First-principles data

GGA-PBEsol run on Zn-Sn co-doped wurtzite GaN with 8.33% Zn and 8.33% Sn on the cation sites, zero pressure, single Ga40Zn4Sn4N48 SQS realization, uniform (no nucleation or domain walls) switching through the layered hexagonal structure (remark: the same calculation in r2SCAN+rVV10 missed its lab check; real films switch at far lower fields) finished: homogeneous-switching coercive field from the path's steepest slope, forward = 33.4 MV/cm, theoretical intrinsic coercivity from the steepest slope of the polarization-reversal path, backward = 33.0 MV/cm
r2SCAN+rVV10 run on Ru(0001) with one hcp-bound O atom per four top-layer Ru atoms (2×2 periodicity), N atom (bonded to 2 C and Hf; one of 2 alike) of intact adsorbed Hf(NEtMe)4, adsorption density 0.57 nm⁻² finished: shortest N-C bond distance = 1.44 Å, length of the longest nitrogen–carbon bond = 1.46 Å, bond distance R(N–Hf) = 2.03 Å, height along the surface normal, measured from the adsorbate-free slab's topmost heavy atom = 2.7 Å
PW6B95-D3(BJ)//ωB97X-D3(BJ) run on gas-phase oxidative addition Rh(hfac)(CO)2 + CH4 → RhH(hfac)(CH3)(CO)2, hfac = 1,1,1,5,5,5-hexafluoropentane-2,4-dionate, hfac: hexafluoroacetylacetonate (remark: the same calculation in ωB97M-V missed its lab check on transition metals' reaction enthalpies) finished: ΔH_r(T = 298 K) = 114.4 kJ mol⁻¹
r2SCAN ΔSCF run on a-Ga-Zn-O (cation ratio Ga:Zn = 1:1), Zn atom (neighbours O at 1.94, 1.95 and 2.15 Å; H at 1.62 Å; nearest metal Zn at 2.78 Å; 1.62 Å from the defect) at an O vacancy with one H 2.2 Å away (charge -1; as H on metal; the missing O was bonded to 2 Ga and 2 Zn; the metals nearest to the vacant site are Ga at 1.4 Å, Ga at 1.6 Å, Zn at 2.1 Å, Zn at 2.6 Å and Zn at 2.7 Å) (remark: not checked against measurements; a learned potential made the glass; metals trap two of the electrons; without the cell's charged background, about 0.2 eV higher per unit of positive charge) finished: core-electron binding energy shift ΔCEBE of Zn 2p from the Zn mean in the defect-free film = -0.17 eV
rev-vdW-DF2 run on clean ZrN(100) surface, ordered monolayer of the carboxylic acid C13H26O2 (R-COOH → RCOO* + ½ H2, R = dodecyl), 4.77 molecules/nm², 1 per cell finished: count of tail torsion angles in the gauche state = 0 per cell, average number of bonds to the surface = 2 per molecule, mean d(O_mol–Zr_surf) = 2.20 Å
r²SCAN run on tetragonal SnO2 (P42/mnm) doped with 5.7×10²⁰ cm⁻³ I (1.04% of the O sites), neutral dopant superlattice, lattice fixed at the undoped r2SCAN value, C_s site, without SOC (remark: not checked against measurements) finished: theoretical E_g (undoped host) = 1.787 eV
HSE run on 4H-silicon carbide, complex formed by substitutional B on the C site and substitutional vanadium on the Si site, 4H polytype, charge -1, spin 1/2, on the quasi-cubic site of C and the quasi-cubic site of Si, about Cs symmetry, nucleus: Si with 3 C at 1.90 to 1.92 Å and 1 B at 1.92 Å, 3.21 Å from the atom with the most spin, mean of 2 alike (remark: a mean over unlike nuclei or directions; sensitive to the k-mesh) finished: Voronoi spin population of the atom = 0.007 electrons, integrated s spin density inside the atomic PAW sphere = 0.004 electrons, net p-electron spin within the atom's projector augmented-wave sphere = 0.004 electrons, atomic d spin population ρ_d (PAW sphere) = -0.001 electrons
HSE06 ΔSCF on r2SCAN+rVV10 geometries run on hydroxyl-terminated MgO(111) with 13.1 bridging OH groups per square nanometer, B atom (bonded to 3 Cl, and to O of the surface) of intact adsorbed BCl3, adsorption density 1.09 nm⁻² (remark: not checked against measurements; a bond of the surface opens) finished: ΔBE(B 1s) vs. gas-phase BCl3 (reference B bonded to 3 Cl) = -4.69 eV
r2SCAN+rVV10//rev-vdW-DF2 run on H2* → 2 H* on the (110) facet of IrAl, Al/Ir-terminated and precovered with 2.9 N(CH3)2 per nm², A = 1.02 nm² (remark: the same calculation in rev-vdW-DF2 missed its lab check on clean surfaces' barriers; the saddle is mainly another motion than the bond's breaking; the clean surface's value is doubtful) finished: transition-state energy relative to that on the clean surface, both referenced to the gas phase = 0.09 eV
r²SCAN run on Zn4SeS3 (space group P-43m, cubic), Cu interstitial defect (Cu_i), ordered alloy finished: d_NN(Cu–S) at q = -1 = 2.28 Å
RPBE at r2SCAN's lattice run on cubic scandium oxide, vacancy–H defect pair (V_Sc–H_i), charge -2, C1 symmetry, local vibrational mode: the highest of 3, mainly a stretch of O-H (remark: rough, as the stretch pulls hard on its neighbours) finished: harm. freq. = 3239 cm⁻¹
r²SCAN run on a-Ga-Zn-O (cation ratio Ga:Zn = 1:2), O atom (bonded to 4 Zn; 3.63 Å from the defect) at an O vacancy holding two H (charge 0; as two H on metals; the missing O was bonded to 4 Zn; nearest metals Zn at 1.6 Å, Zn at 1.8 Å, Zn at 2.3 Å, Zn at 2.6 Å and Zn at 3.4 Å) (remark: such values missed their lab check; a learned potential made the glass) finished: ¹⁷O quadrupolar coupling constant C_Q = 3.00 MHz, electric-field-gradient (EFG) asymmetry η = 0.47